Crystal, Symmetry, Theory, Remark, Result
Mg3NiO4, Pm-3m, the RPA on the spins' coupling (on r2SCAN+U's orbitals), -, E_AFM − EFM (RPA) -135 meV per magnetic atom; exchange coupling J through a single anion (RPA) -22.5 meV
FeLa3O6, Cmc2_1, the RPA on the spins' coupling (on r2SCAN+U's orbitals), too small to rank the orders, E_AFM − EFM (RPA) 0.0 meV per magnetic atom